compound, symmetry, system, theory, "theoretical direct gap Eg,dir [eV]"
rhombohedral Zn₅CdS₆, "R3, #146", "+4.5% [112̄0] uniaxial strain, lateral dimensions fixed", SOGGA, 1.544